Formula	Symmetry	Theory	Magnetic moment per atom [μ_B/atom]
Ru4V3Ta	R-3m, rhombohedral	r2SCAN meta-GGA	0.40
IrGdI6	C2, monoclinic	r²SCAN+rVV10	0.88
LaSr7	Fm-3m, cubic	r2SCAN meta-GGA	0.28
V6NiRh5	Immm	r2SCAN meta-GGA	0.00
Sn2MnRbBr8	P-1, triclinic	r²SCAN+U+rVV10	0.00
Mn10ScSi2	Cmcm, orthorhombic	r2SCAN meta-GGA	0.10
Ca4FeSn8	Pmm2	r2SCAN meta-GGA	0.00
Ga2InNi9	P4/mmm, tetragonal	r2SCAN meta-GGA	0.23
Mg2Sc13	P-1, triclinic	r2SCAN meta-GGA	0.46
Rh2PdRb2S4	Fmmm, orthorhombic	r2SCAN meta-GGA	0.00
Ba2IrO4	I41/acd	r2SCAN meta-GGA	0.14
MnK2Br5	I4mm, tetragonal	r²SCAN+U+rVV10	0.50
RuCoP	F-43m, cubic	r2SCAN meta-GGA	0.00
CuMg6CoO8	P4/mmm	r²SCAN+U	0.12
CoMgY3	P-1, triclinic	r2SCAN meta-GGA	0.00
AgBa6I5	C2/m, monoclinic	r²SCAN+rVV10	0.00
CrPd12Sn3	P4/mmm	r2SCAN meta-GGA	0.00
Cs2OsOCl5	I4mm	r²SCAN+rVV10	0.00
TcCaCl6	C2/m, monoclinic	r²SCAN+rVV10	0.00
Fe7Zr2	C2/m, monoclinic	r2SCAN meta-GGA	1.73
Rb3Ce2YSe6	C2/m	r²SCAN+rVV10	0.00
Y6NiS4	Cmcm	r2SCAN meta-GGA	0.05
VInSe2	Cm, monoclinic	r²SCAN+rVV10	0.50
AuGd2	Pnma, orthorhombic	r2SCAN meta-GGA	0.00